Calculated properties

crystal & system & theory & result \\
\hline
wurtzite-type ZnO containing Ce at 2.08% of cation sites and charge-balancing cation vacancies at 2.08% of cation sites & stress-free, one quasi-random Zn46CeO48 cell & r²SCAN+rVV10 & effective coordination number of Zn 4.0; mean bond length of Zn 1.966 Å; effective coordination number of Ce 4.4; mean bond length of Ce 2.204 Å; effective coordination number of O 3.9; mean bond length of O 1.969 Å \\
wurtzite-type ZnO containing Y at 4.17% of cation sites and charge-balancing cation vacancies at 2.08% of cation sites & stress-free, one quasi-random Zn45Y2O48 cell & r²SCAN+rVV10 & effective coordination number of Zn 4.0; mean bond length of Zn 1.968 Å; effective coordination number of Y 4.6; mean bond length of Y 2.199 Å; effective coordination number of O 3.9; mean bond length of O 1.973 Å \\
cation-deficient rocksalt Zn$_{0.67}$Mg$_{0.33}$O with 4.17% Ti and 4.17% compensating vacancies on the cation sublattice & stress-free, one quasi-random Zn28Mg16Ti2O48 cell & r²SCAN+rVV10 & effective coordination number of Zn 5.9; mean bond length of Zn 2.119 Å; effective coordination number of Mg 5.9; mean bond length of Mg 2.096 Å; effective coordination number of Ti 5.9; mean bond length of Ti 1.975 Å \\
zinc blende ZnO with Na on 16.7% of the cation sites and Y on 16.7% of the cation sites & stress-free, one quasi-random Zn32Na8Y8O48 cell & r²SCAN+rVV10 & effective coordination number of Zn 3.9; mean bond length of Zn 1.972 Å; effective coordination number of Y 4.1; mean bond length of Y 2.152 Å; effective coordination number of Na 3.9; mean bond length of Na 2.244 Å \\